compound & symmetry & functional & theoretical band-gap energy [eV] \\
\hline
PbCeGe2O8 & #82 & HSE06 & 2.3 \\